Ga-As hydrolysis step in acidic wet etching of GaAs (modeled by the Ga(OH)₂(H₂O)-AsH₂ cluster) with aqueous H₃O⁺, 2 additional explicit water molecules, 1 M etchant, hydrolysis by PBE0-D3(BJ)/SMD//B3LYP-D4 (remark: this method missed its lab check; includes the metal's uptake of water; the metal may hold too few waters) -> Gibbs energy of the intermediate relative to the separated reactants (with the bond whole and no new group other than water on the metal, 25 °C) -0.2 kJ/mol, Gibbs energy of the product complex relative to the separated reactants (25 °C) 4.4 kJ/mol